DFT results

| Compound | Symmetry | System | Method | Remark | Result | measured |
|---|---|---|---|---|---|---|
| ordered Ga₀.₇₅Al₀.₂₅As₀.₂₅Sb₀.₇₅ | Pmm2 | - | LDA | - | calculated band gap 0.2 eV | - |
| Bi₂Se₃ (bismuth selenide) | P2₁/m | - | r2SCAN | - | lowest optical phonon at the zone centre (negative if imaginary) 37.27 cm⁻¹; mean electronic relative permittivity 12.80; long-wavelength refractive index (mean over directions) 3.578 | Bi2Se3 (R-3m): electronic permittivity = 29 (in the basal plane) |
| RhNiCu | P3m1 | - | PBEsol | - | bulk modulus 220 GPa | - |
| L12 Fe₃Ge | - | - | LDA | - | lowest optical phonon at the zone centre (negative if imaginary) 163.5 cm⁻¹ | - |
| BeTe (beryllium telluride) | F4̄3m | +0.5% biaxial strain parallel to (111) | TM | - | volume 22 Å³/atom | - |
| PbZn₃S₄ | I4̄2m | - | PBEsol | - | static dielectric constant 11 | - |
| WC-type niobium nitride | - | -3% biaxial strain parallel to (101̄0) | HSE06 | - | calculated band gap 0.0 eV | unstrained NbN (δ, cubic, Fm-3m): band gap = 0 eV (a metal, no gap) |
| wurtzite boron phosphide | - | - | r2SCAN | - | lattice constant a 3.188 Å; lattice constant c 5.290 Å; density 2.981 g/cm³; mean distance to the nearest neighbour 1.957 Å; shortest distance from P to its first shell of neighbours 1.957 Å; longest distance from P to its first shell of neighbours 1.979 Å | BP (cubic, F-43m): density = 2.97 g/cm³ (theoretical density) |
| MgGeN2 | I-42d | -3.6% biaxial strain in the (110) plane, other dimensions held | HSE06+BSE | - | refractive index at 589 nm with excitons 2.271 | - |
| Ti₃AlC | Pm3̄m | - | r2SCAN | - | lattice constant a 4.171 Å; density 4.180 g/cm³; mean distance to the nearest neighbour 2.258 Å; mean distance from Al to its 12 nearest neighbours 2.949 Å | a = 4.15 Å (ordered fcc) |
| Ir₂CuPt | Fm3̄m | - | LDA | - | density of states within about 0.2 eV of the Fermi level 1.151 states/eV per atom; mean Fermi velocity 2.484 10⁵ m/s | - |
| W₃SiGe₅ | C2 | shear strain of +1.8% between the [001] and [010] directions | PBEsol | - | lowest optical phonon at the zone centre (negative if imaginary) 113.9 cm⁻¹ | - |
| Pt₅Ge | C2/m | - | PET-OMat-S (machine-learned potential) | - | bulk modulus 212 GPa | - |
| ZrS₂ (zirconium disulfide) | R3̄m | +3% biaxial strain parallel to (0001) | PBEsol on HSE06 bands with spin–orbit coupling | - | electron mobility at 300 K (mean over directions) 39.36 cm²/(V s); electron mobility at 300 K (in the strained plane, on average) 43.72 cm²/(V s); electron mobility at 300 K (normal to the strained plane) 30.65 cm²/(V s) | ZrS2 (C6 (CdI2 type), P-3m1): electron mobility = 4.3 cm²/(V s) (single crystal, 1.1e+18 carriers per cm³, in the basal plane, 298 K, Hall mobility, n-type) |
| TiPt₂S₃Se₃ | P3m1 | in the unit cell of HfPt₂S₃Se₃ | HISS | - | calculated smallest direct gap 1.202 eV | - |
| MgZn2S3 | P3m1 | - | rSCAN | - | volume 20 Å³/atom | - |
| KAgAsCl₆ | C2 | - | PBEsol | doubtful: the average over energy may be far from the value at the Fermi level itself, and can even change the other way | density of states within about 0.2 eV of the Fermi level 0.577 states/eV per atom | - |
| Hf₃NbC₄ | Pm3̄m | - | HSE06 | - | lowest optical phonon at the zone centre (negative if imaginary) 162.8 cm⁻¹ | - |
| ZrSn₂S₄Se₂ | P3m1 | uniaxially strained by -3% along [112̄0] | rVV10 | - | volume 24 Å³/atom | - |
| BeZn3Se3Te | Pmm2 | - | HISS | - | calculated band gap 2.8 eV | - |
| Na4AuIBrCl | P2/m | - | HSE06 | - | calculated smallest direct gap 2.875 eV | - |
| Mo₂AuC | R3m | - | optPBE-vdW | - | formation energy 0.0 eV/atom | - |
| MgIn₂SnAs₄ | I4̄2m | +1% biaxial strain parallel to (001) | r2SCAN | - | energy relative to the unstrained cell 1.246 meV/atom; mean in-plane stress, positive in tension 0.704 GPa | - |
| ordered Cd₀.₂₅Mg₀.₇₅Se₀.₅S₀.₂₅Te₀.₂₅ | Cm | - | r2SCAN | doubtful | hole mass (harmonic mean over directions) 0.585 m_e | - |
| TiSe (titanium monoselenide) | P6₃/mmc | - | rMS-RPBEl | - | density of states within about 0.2 eV of the Fermi level 0.541 states/eV per atom; mean Fermi velocity 2.505 10⁵ m/s | - |
| ordered Ge₀.₇₅Sn₀.₂₅O₂ | Pmmm | - | PET-OMat-S (machine-learned potential) | - | volume 11 Å³/atom | - |
| BaCa₂LaNi | P4/mmm | - | r2SCAN | - | volume 37 Å³/atom | - |
| Cs₂YbCl₄ | I4/mmm | +1.5% biaxial strain parallel to (001) | r2SCAN | - | volume 37 Å³/atom | - |
| VIrPd | P6₃/mmc | - | mBEEF | - | volume 14 Å³/atom | - |
| ordered Zr₀.₅Ti₀.₅O₂ | I4₁md | - | PBEsol | doubtful: two programs disagree under PBEsol | lowest optical phonon at the zone centre (negative if imaginary) 60.61 cm⁻¹ | - |
| Zr₂TiTe₆ | P3̄m1 | - | HSE06+D3(BJ) | - | lowest optical phonon at the zone centre (negative if imaginary) 32.07 cm⁻¹ | - |
| cubic zirconium nitride | - | shear strain of +4.5% between the [001] and [110] directions | HSE06 | without LO-TO splitting | highest zone-center phonon 512 cm-1 | - |